Simulation summary

Task: estimate the r2SCAN (Freysoldt) result for a 3-fold coordinated fluorine atom in a 3 nm HfO2 dielectric (1.45 nm SiO2 underlayer, −0.2 V dipole).
Answer: E_B 0.000 eV, common logarithm of the drift in threshold voltage in mV -0.452, decimal logarithm of the gate current per unit area in amperes per square centimetre -4.06 and log10 of the RTN magnitude in µV 2.27